α-quartz SiO2(0001) with 9.7 F per nm², etch step (*O)2SiF2 + HF(g) → (*O)SiF3 + *OH (HF breaking the Si-O back bond), 1.44 nm² cell / HSE06-D3(BJ)//r²SCAN+rVV10 (remark: one edge is a state of the slab's back) / calculated HOMO–LUMO gap of the thin slab before the step, including surface states 7.75 eV / pre-reaction highest occupied energy level of the slab with respect to vacuum -10.33 eV / E_LUMO (slab, before reaction, vs. vacuum) -2.58 eV / calculated band gap of the thin slab at the transition state, including surface states 7.73 eV / calculated band gap of the thin slab with adsorbed products, including surface states 7.74 eV